r²SCAN gives V2Cu6S4TeSe3 [Cm] (+1% biaxial strain in the (001) plane, other dimensions held) an orientationally averaged effective hole mass (harmonic average) of 0.586 m_e, a strain-induced change in total energy of 0.994 meV atom⁻¹ and a half-trace of the in-plane stress tensor (compression negative) of 0.960 GPa.